First-principles data

Crystal & Theory & Remark & Thermochemical threshold at 0 K [eV] \\
\hline
gas-phase DEA reaction NiCl₂(PH₃) + e⁻ → NiCl(PH₃)⁻ + Cl & B2GP-PLYP-D3(BJ)//ωB97X-D3(BJ) & not checked against measurements; the double hybrid and the other functionals disagree & -0.36 \\